First-principles data

We ran r2SCAN+rVV10 on an atomically thin sheet of barium diselenite (BaSe2O5) in C2/c, No. 15 (1L nanosheet) and found that its valence band maximum below the vacuum level is 6.58 eV.
We ran HISS on the (110) surface of Rb2Cd2SSe2 in C2/m, No. 12 (4.1 Å slab) and found that its valence band maximum below the vacuum level is 5.13 eV.
We ran PBEsol on the (100) surface of Ca2SnS4 in Pbam, No. 55 (7.0 Å slab) and found that its valence band maximum below the vacuum level is 5.31 eV.
When the (100) surface of Sr2ScO3Cl in P4/nmm, No. 129 (6.1 Å slab) is calculated with PBEsol, the valence band maximum below the vacuum level is 4.28 eV.
We ran HSE06 on the (11-20) surface of LiTbSe2 in R-3m (4.0 Å film) and found that its valence band maximum below the vacuum level is 6.01 eV.
When the (100) surface of Cd2Zn3S2Se3 in Imm2, No. 44 (6.0 Å slab) is calculated with HISS, the valence band maximum below the vacuum level is 6.44 eV.
When the (001) surface of silver nitrate (AgNO3) in P21212, No. 18 (20.4 Å slab) is calculated with r2SCAN, the valence band maximum below the vacuum level is 6.66 eV.
We ran PBEsol on a (100) film of HgTlCl (about 9 Å thick (on the ordered crystal's own axes), with Br for the outermost Cl) and found that its valence band maximum below the vacuum level is 5.18 eV.
We ran HSE06 on the (010) surface of Li4CuNCl2 in Immm, No. 71 (14.7 Å slab) and found that its valence band maximum below the vacuum level is 2.30 eV.
When the (10-10) surface of MgZn5Se4Te2 in P31m, No. 157 (18.5 Å slab) is calculated with PBEsol, the valence band maximum below the vacuum level is 5.51 eV.
We ran rev-vdW-DF2 on the (010) surface of Cs2LiSb in Cmcm, No. 63 (17.5 Å slab) and found that its valence band maximum below the vacuum level is 2.44 eV.
We ran r2SCAN on the (11-20) surface of CaHSBr in P63mc, No. 186 (4.3 Å slab) and found that its valence band maximum below the vacuum level is 7.17 eV.
When an atomically thin sheet of SrMg2I6 in C2/m, No. 12 (1L nanosheet) is calculated with HSE06+D3, the valence band maximum below the vacuum level is 7.18 eV.
When a neutral gallium vacancy (V_Ga) (next to 1 In and 3 Te) in a sheet of In3Ga3STe5 (supercell of 60 atoms) is calculated with HSE06 (remark: doubtful), the valence band maximum below the vacuum level is 5.58 eV.
We ran BEEF-vdW on a neutral bromine vacancy (V_Br) in a sheet of YFBr2 (supercell of 36 atoms) and found that its valence band maximum below the vacuum level is 4.07 eV.
When the (010) surface of YAsS in Pnma (3.8 Å film) is calculated with HISS, the valence band maximum below the vacuum level is 5.90 eV.
We ran AM05 on the (010) surface of calcium magnesium tungstate (Ca2MgWO6) in P21/c, No. 14 (11.1 Å slab) and found that its valence band maximum below the vacuum level is 5.26 eV.
We ran r2SCAN on the (001) surface of MoGe2O6 in C2/c, No. 15 (5.3 Å slab) and found that its valence band maximum below the vacuum level is 6.73 eV.
We ran HSE03 on the (010) surface of Cu2CdGeS3Se in Cm, No. 8 (11.7 Å slab) and found that its valence band maximum below the vacuum level is 6.16 eV.
We ran PBEsol on the (100) surface of InAlS2 in C2, No. 5 (10.0 Å slab) and found that its valence band maximum below the vacuum level is 4.78 eV.
When the (100) surface of Al3BP3As in Pmm2, No. 25 (9.2 Å slab) is calculated with HSE06, the valence band maximum below the vacuum level is 5.60 eV.
When a (110)-oriented film of FrTlCl3 (~8 Å thick) is calculated with PBEsol, the valence band maximum below the vacuum level is 6.39 eV.
We ran r2SCAN on the (100) surface of cadmium telluride (CdTe) in Pnma, No. 62 (14.1 Å slab) and found that its valence band maximum below the vacuum level is 5.83 eV. Experimentally, CdTe (F-43m) has an ionisation energy of 5.7 eV.
We ran LDA on the (010) surface of Sc2InN3 in Pmmn, No. 59 (9.1 Å slab) and found that its valence band maximum below the vacuum level is 4.31 eV.